{"compound": "PdAu6In2", "space_group": "C2/m", "method": "DFT-HSE06", "density of states N(E) averaged over approximately E_F ± 0.2 eV [states/eV per atom]": 0.230}
{"compound": "UAuCu4", "space_group": "F-43m", "system": "+2.4% uniaxial strain along [001]", "method": "DFT (LDA)", "remark": "not the ground state", "density of states N(E) averaged over approximately E_F ± 0.2 eV [states/eV per atom]": 2.014, "spin polarization near E_F [%]": 83.87, "largest single-site spin moment (m_max) [μ_B]": 1.287}
{"compound": "MoPd7", "space_group": "I4/mmm", "system": "-2.25% biaxial strain in (100), no Poisson relaxation", "method": "OFR2", "density of states N(E) averaged over approximately E_F ± 0.2 eV [states/eV per atom]": 0.877}
{"compound": "Nb3Au2", "space_group": "I4/mmm", "system": "-3% uniaxial strain along [001]", "method": "DFT-PBEsol", "density of states N(E) averaged over approximately E_F ± 0.2 eV [states/eV per atom]": 0.636, "total energy per atom referenced to zero strain [meV/atom]": 10.79, "uniaxial stress (+ tensile, − compressive) [GPa]": -6.868}
{"compound": "AmO2", "space_group": "Fm-3m", "method": "HSE12", "remark": "doubtful", "density of states N(E) averaged over approximately E_F ± 0.2 eV [states/eV per atom]": 0.403, "spin polarization near E_F [%]": 100}
{"compound": "Pt3Ni4Cu", "space_group": "I4/mmm", "system": "at 10 gigapascals", "method": "DFT-PBEsol", "density of states N(E) averaged over approximately E_F ± 0.2 eV [states/eV per atom]": 1.588, "spin polarization near E_F [%]": -36.74, "largest single-site spin moment (m_max) [μ_B]": 0.470, "orbital part of the moment on the most strongly magnetic element [μ_B]": 0.016}
{"compound": "La2Ru2CPb2", "space_group": "C2/m", "system": "at 1 GPa", "method": "TASK", "density of states N(E) averaged over approximately E_F ± 0.2 eV [states/eV per atom]": 0.436}
{"compound": "CdAuP", "space_group": "P63/mmc", "system": "on the lattice of CaAuP", "method": "DFT-PBEsol", "density of states N(E) averaged over approximately E_F ± 0.2 eV [states/eV per atom]": 0.344}